Computed values

At the RPBE//r²SCAN+rVV10 level, the reaction O(surface) + H2S(g) → S(surface) + H2O(g) on initially bare amorphous-phase InGaZnO4 with 1.7 × 10¹⁴ S atoms/cm² incorporated in place of O (1.16 nm^2 surface supercell) (remark: not checked against measurements; one patch of a glass that a learned potential made) shows an average reaction energy from zero to this coverage of -1.29 eV and a ΔE_r averaged over the coverage interval starting at 0.9 nm⁻² and ending at this coverage of -1.21 eV. According to r²SCAN+rVV10, a freestanding (001)-oriented film of θ-phase Al2O3 (C2/m, 6 cation layers thick) (indices based on a 11.8 × 2.9 × 5.6 Å unit cell, 2×1 supercell, coverage of 2 NH3 per 34 Å² on each side) (remark: not checked against measurements; sensitive to the arrangement of H; the k-mesh can miss a band edge) has a two-surface average ionization energy (IE) of 5.28 eV, an electron affinity E_vac − E_C (avg. of both sides) of 0.73 eV and a theoretical energy band gap (counting any surface states) of 4.56 eV. According to PBEsol ΔSCF on r²SCAN+rVV10 geometries, a surface Zn atom (bonded to 4 O; 1.2 Å below the adsorbate-free surface's top heavy atom; one of 4 alike) beside reacted SiMe3Cl (split into C3H9Si (on O) and Cl (on Zn)) on hydroxylated (0001) slab of wurtzite ZnO (bridging OH: 5.6 nm⁻²) (at a coverage of 0.92/nm²) (remark: its lab check passed, but had no case like this; the slab has an unscreened polarization field; the slab's own field lowers the top's lines by roughly 0.2 eV against the substrate's; its calibration, in a metal, may not carry over; other products may be lower) has a Zn 2p3/2 binding energy (referenced to the vacuum level of the adsorbate-free surface, calibrated to one measured line) of 1024.42 eV. According to harmonic transition-state theory on optB88-vdW//rev-vdW-DF2, CH3C(CH)OH(a) → CH3C(C)OH(a) + H(a) on the Ir(111) facet (remark: the same calculation in rev-vdW-DF2 missed its lab check on barriers) has a lg(k_rev/s⁻¹) at 300 °C, site-normalised, unit coverages of 6.0. At the RPBE//rev-vdW-DF2 level, the reaction B2* → 2 B* on Mo(110) (remark: the saddle has no imaginary mode on a rigid slab) shows an activation barrier relative to the adsorbed reactant of 0.51 eV. According to r2SCAN, the coherent (111) twin boundary in Ru (Fm-3m, cubic) (biaxially stretched by 2% in the plane) (remark: not checked against measurements) has a fault energy per unit area of -333 mJ/m². According to HSE06-D3(BJ)//r²SCAN+rVV10, the reaction O-H* + HfCp2Me2 → O-Hf(C5H5)2Me* + CH4 (HfCp2Me2 = bis(cyclopentadienyl)dimethylhafnium) on SiOCH model surface of methylated a-SiO2 (2.8 Si-CH3/nm², 1.4 OH/nm²) (simulation cell cross-section 1.45 nm²) (remark: not checked against measurements; one patch of a glass that a learned potential made; the slab may have a lower form) has a reaction energy before product desorption, relative to the separated reactants of -2.89 eV, a net reaction energy with reactants and products at infinite separation of -2.71 eV and an energy cost of desorbing the volatile by-product of 0.18 eV. At the HSE06 on r²SCAN geometries level, an H atom (of a hydroxyl; nearest O at 0.983 and 1.86 Å; its O has Ga at 1.88 Å (which has 4 O), Zn at 1.99 Å (3 O)) at an O vacancy holding two H (charge +2; as one H on metal and a hydroxyl; the missing O was bonded to 2 In and 2 Zn; nearest metals Zn at 1.8 Å, In at 2.1 Å, In at 2.4 Å, Zn at 3.0 Å and Ga at 3.4 Å) in In-Ga-Zn oxide (amorphous, 1:1:2 metal atomic ratio) (remark: such values missed their lab check, which had only other elements; a learned potential made the glass) shows a ²H QCC (C_Q) of 0.243 MHz and an electric field gradient asymmetry parameter of 0.07. At the PBE0-D3(BJ) level, the gas-phase reaction InCl2(NEtMe) → InHCl2 + MeN=CHMe shows a size of the imaginary frequency along the reaction coordinate at the transition state of 892 cm-1, a TS C-H bond distance (cleaving bond) of 1.604 Å, a TS In-N bond distance (cleaving bond) of 2.179 Å and a forming In-H bond length in the transition state of 1.909 Å. According to rev-vdW-DF2//r²SCAN+rVV10, the etch step (*Si)SiH2Cl + HCl(g) → *SiH + SiH2Cl2(g) (HCl breaking the last Si-Si back bond) on Si(111), with one H on each top Si atom (1.15 nm² cell) (remark: not checked against measurements) has a binding energy of the reactant to the surface (negative if bound) of -0.22 eV, a reaction energy ΔE_r (free reactants → free products) of -0.54 eV, an energy of the adsorbed products relative to the separated reactants of -0.76 eV and an energy required to desorb the volatile reaction product of 0.23 eV. According to RPBE//rev-vdW-DF2, the reaction hfac* + O* → CF3C(O)CC(CF3)O* + OH* on Rh(211) (hfac: hexafluoroacetylacetonate) (remark: the barrier may be too low, as DFT didn't follow the whole path) has a transition-state energy relative to the separately adsorbed reactants of 0.92 eV. At the r²SCAN+rVV10//rev-vdW-DF2 level, HCN(a) → CH(a) + N(a) on the Ni(111) facet (remark: not checked against measurements) shows a reaction energy with each species adsorbed separately of 0.30 eV.